Computed values

r2SCAN on HSE06 geometries gives a vacancy of Ga next to interstitial F in wurtzite GaN in P63mc (charge -1, spin 1/2, about C1 symmetry, nucleus: F with 1 N at 1.44 Å, part of the defect, 2.51 Å from the atom with the most spin) a net spin within the atom's Voronoi cell of 0.025 electrons.
LAK + defect scattering theory predicts that Pt at the Ni position (Pt(Ni)) in orthorhombic nickel monosilicide in Pnma, #62 (remark: not checked against measurements) has a Δρ0,avg/c in the dilute limit of 1.98 μΩ cm per at.%.
HSE06 on r2SCAN geometries predicts that an H atom (neighbours In at 1.89 Å (which has 5 O), In at 1.97 Å (5 O); nearest O at 2.52 and 2.57 Å) at interstitial H (charge -1; as H on metal; nearest metals In at 1.9 Å, In at 2.0 Å, Ga at 3.0 Å, In at 3.1 Å and In at 3.4 Å) in amorphous oxide of In and Ga in the atomic ratio 3:1 (remark: such values missed their lab check, which had only other elements; a learned potential made the glass; usually not the lowest form at this charge; includes a lasting rearrangement of the glass) has a ²H quadrupolar coupling constant (C_Q) of 0.063 MHz and an EFG asymmetry parameter η of 0.07.
LAK gives AlB2-type ScB2 in P6/mmm (r2SCAN structure) a specific Sharvin conductance, (0001) plane of 0.641 ×10¹⁵ S/m², a specific Sharvin conductance, (10-10) plane of 0.717 ×10¹⁵ S/m², a specific Sharvin conductance, (11-20) plane of 0.713 ×10¹⁵ S/m² and a specific Sharvin conductance, (10-11) plane of 0.697 ×10¹⁵ S/m².
rev-vdW-DF2 predicts that H2(ads) on Mo(321) (remark: this method missed its lab check on binding energies) has an adsorption free energy in the harmonic approximation at 200 °C and 10 Pa of 0.52 eV, an adsorption free energy in the harmonic approximation at 300 °C and 10 Pa of 0.71 eV and an adsorption free energy in the harmonic approximation at 400 °C and 10 Pa of 0.91 eV.
DFT (LDA) gives Ga-doped wurtzite Al0.67Sc0.33N with Ga on 8.33% of cation sites (ε = +1% (biaxial), (0001) film, Al28Sc16Ga4N48 SQS supercell, collective wurtzite-to-wurtzite inversion via the layered-hexagonal geometry) (remark: not checked against measurements) a ferroelectric switching barrier of 138.9 meV per formula unit and an energy of the switched state relative to the initial state, with the dopant sites unchanged of 2.7 meV per formula unit.
r2SCAN molecular dynamics predicts that the C knock-on in hexagonal silicon carbide in P63mc, #186 (4H stacking, struck atom on one of the non-equivalent sites with 4 Si first neighbours, 0 K cell of 192 atoms, knock-on direction [0.59 -1 0.41 -0.04], tilted 34° from the vector to a bonded neighbour, C atom 3.0 Å ahead along the recoil line and 0.4 Å off it, individual trajectory with 29.7 eV initial kinetic energy) has a ΔE_pot at 2.58 fs (relative to the pristine crystal) of 4.42 eV, a ΔE_pot at 3.63 fs (relative to the pristine crystal) of 8.41 eV, a ΔE_pot at 4.73 fs (relative to the pristine crystal) of 11.60 eV, a ΔE_pot at 7.24 fs (relative to the pristine crystal) of 9.88 eV, a ΔE_pot at 10.75 fs (relative to the pristine crystal) of 11.71 eV and a ΔE_pot at 16.13 fs (relative to the pristine crystal) of 18.39 eV.
r2SCAN+rVV10 gives the reaction Mo(cht)(CO)3 → C10H7MoO3* + H* (by C-H scission, on the surface's metal atoms; Mo(cht)(CO)3 = tricarbonyl(cycloheptatriene)molybdenum) at a full inhibitor layer of butanal (bound by butanal → C4H7O* + ½ H2; 5.6 per nm²) on bare TiN(100) (1.78 nm² cell) a dTS(C–H), reacting atoms of 1.89 angstrom, a dTS(H–Ti), reacting atoms of 1.92 angstrom and a dTS(C–Ti), reacting atoms of 4.16 angstrom.
PBEsol ΔSCF on r2SCAN+rVV10 geometries gives a surface O atom (bonded to H and 2 Al, and to Zr of the adsorbate; level with the adsorbate-free surface's top heavy atom) beside the adsorbed product of the step O-H* + O-Zr(NMe2)3* → (O)2Zr(NMe2)2* + HNMe2 (earlier: Zr(NMe2)4 binds at O-H and loses NMe2 as HNMe2) on hydroxylated alpha-phase Al2O3 (0001) with 15.3 × 10¹⁴ bridging OH groups per cm² (adsorbed at a surface density of 0.73 × 10¹⁴ per cm²) (remark: its lab check passed, but had no case like this; the product may have lower forms) an O 1s core-electron binding energy (CEBE) from the adsorbate-free substrate's vacuum level on a scale anchored to one measured line of 536.14 eV and an oxygen 1s core-electron binding energy shift (ΔCEBE) from the same level in the substrate of 1.80 eV.
HSE06 ΔSCF on r2SCAN geometries gives an O atom (neighbours In at 2.10 Å (which has 4 O), In at 2.15 Å (6 O), In at 2.26 Å (6 O), In at 2.39 Å (4 O); 2.53 Å from the defect) at interstitial H (charge -1; as H on metal; nearest metals In at 1.8 Å, In at 2.7 Å, In at 2.7 Å, In at 3.1 Å and In at 3.1 Å) in amorphous indium gallium zinc oxide with an atomic ratio of In:Ga:Zn = 10:1:1 (remark: not checked against measurements; a learned potential made the glass; usually not the lowest form at this charge; without the cell's charged background, about 0.2 eV higher per unit of positive charge) an O 1s chemical shift in binding energy, referenced to the average of all O sites in the defect-free film of 0.41 eV.
RPBE//rev-vdW-DF2 predicts that the reaction CH3* → CH2* + H* on Al-terminated RuAl(100) precovered with 7.4 CH3 per nm² (1.07 nm² of surface per periodic cell) has a reverse Ea relative to isolated adsorbed products of 0.98 eV and a change in transition-state energy from the clean surface, with both energies relative to the gas of 0.85 eV.
unimolecular rate theory on ωB97M-V//PBE0-D3(BJ) predicts that gaseous Al(CH3O)I2 (partial pressure 10 Pa in 100 Pa of N2) (remark: this method missed its lab check on main-group rates) has a common logarithm of the total one-step unimolecular decomposition rate constant, in s⁻¹, at 100 °C of -13.1, a common logarithm of the total one-step unimolecular decomposition rate constant, in s⁻¹, at 200 °C of -7.5, a common logarithm of the total one-step unimolecular decomposition rate constant, in s⁻¹, at 300 °C of -3.9, a common logarithm of the total one-step unimolecular decomposition rate constant, in s⁻¹, at 400 °C of -1.4 and a temperature for a total one-step unimolecular decomposition rate of 0.01 s⁻¹ of 370 °C.
PBE0-D3(BJ)//ωB97X-D3(BJ) predicts that the gas-phase EI fragmentation pathway TaOCl3 + e⁻ → TaOCl2 + Cl⁺ + 2e⁻ (remark: not checked against measurements) has an Eth (thermochemical, 0 K) of 17.82 eV.
ωB97X-D3(BJ) gives gaseous SnFCl2⁻ (singlet, anion of: dichlorofluorotin) a harmonic vibrational frequency of mode 1 of 6 (ascending order) of 101 1/cm, a harmonic vibrational frequency of mode 2 of 6 (ascending order) of 138 1/cm, a harmonic vibrational frequency of mode 3 of 6 (ascending order) of 156 1/cm, a harmonic vibrational frequency of mode 4 of 6 (ascending order) of 277 1/cm, a harmonic vibrational frequency of mode 5 of 6 (ascending order) of 298 1/cm and a harmonic vibrational frequency of mode 6 of 6 (ascending order) of 516 1/cm.
DFT-r2SCAN predicts that an O atom (of a hydroxyl; neighbours Zn at 1.93 Å (which has 4 O), Zn at 2.04 Å (4 O), In at 2.23 Å (6 O); H at 0.999 Å; 1.0 Å from the defect) at interstitial H (charge -1; as a hydroxyl; nearest metals Ga at 2.3 Å, Zn at 2.5 Å, Zn at 2.6 Å, In at 3.0 Å and Zn at 3.1 Å) in a-InGaZnO4 (cooling rate 3 K/ps) (remark: not checked against measurements; a learned potential made the glass; it may ionize in a larger cell; metals trap two of the electrons, and in HSE06 such forms are almost never as stable as charge +1; without the cell's charged background, about 0.2 eV higher per unit of positive charge; with the core hole its sign may differ) has a ΔEB(O 1s, initial state) with respect to the pristine-film O average of 0.23 eV and an initial-state O 1s core-level binding energy shift relative to the same atom in the defect-free structure of 1.14 eV.
DFT (LDA) predicts that layered hexagonal (held flat) GaN with Zn on 6.25% of the cation sites and Mo on 2.08% of the cation sites (stress-free, one quasi-random Ga44Zn3MoN48 cell) (remark: not checked against measurements) has an energy difference from the wurtzite phase, E − E_wurtzite of 423.0 meV per formula unit.